Calculated properties

When CaCu2Ge2 (space group I4/mmm, #139) is calculated with DFT-r2SCAN, the vibrational free energy at 50 K is 29 meV/atom, the vibrational free energy at 100 K is 25 meV/atom, the vibrational free energy at 200 K is 5 meV/atom, the vibrational free energy at 298 K is -26 meV/atom, the vibrational free energy at 600 K is -164 meV/atom and the vibrational free energy at 1000 K is -407 meV/atom.